PBE+D3(BJ) gives ordered W0.25Mo0.75S2 (space group Imm2) (biaxially strained by -0.5% in the (010) plane) a strain energy per atom of 0.908 meV per atom and an average in-plane stress (tensile positive) of -1.461 GPa.
PET-OMat-S (machine-learned potential) predicts that Co5Ni4Mn (space group P3m1) (uniaxial strain ∥ [1-100]: -3%) has a strain energy per atom of 7.872 meV per atom and an axial stress under uniaxial loading (tensile positive) of -7.798 GPa.
PET-OMAD-S (machine-learned potential) gives ordered Ge0.25Si0.75O2 (space group P3) (biaxially strained by -1.2% in the (0001) plane) a strain energy per atom of 0.897 meV per atom and an average in-plane stress (tensile positive) of -0.755 GPa.
DFT (PBE) gives ordered RuGe0.75Sn0.25 (space group R3) ((0001)-plane biaxial strain: +2.4%, cell clamped out of plane) a strain energy per atom of 20.21 meV per atom and an average in-plane stress (tensile positive) of 8.190 GPa.
SevenNet-l3i5 (machine-learned potential) gives ordered Sn0.125Si0.875C (space group P3m1) (uniaxial strain ∥ [11-20]: +3%) a strain energy per atom of 9.454 meV per atom and an axial stress under uniaxial loading (tensile positive) of 9.053 GPa.
PET-MAD-S 1.6 (machine-learned potential) predicts that a two-dimensional structure of ZrSeTe (in-plane uniaxial ε = +2%, ⊥ shortest lattice translation, other dimensions kept constant) has a strain energy per atom of 3.190 meV per atom and a uniaxial membrane stress (negative in compression) of 1.141 N/m.
PET-OMAD-S (machine-learned potential) predicts that zinc germanium nitride (ZnGeN2) (space group P3m1) (uniaxial strain ∥ [11-20]: +0.8%) has a strain energy per atom of 0.509 meV per atom and an axial stress under uniaxial loading (tensile positive) of 1.722 GPa.
DFT-LDA predicts that ordered PtS0.5Se1.5 (space group Cm) (biaxially strained by -0.8% in the (100) plane) has a strain energy per atom of 1.352 meV per atom and an average in-plane stress (tensile positive) of -1.430 GPa.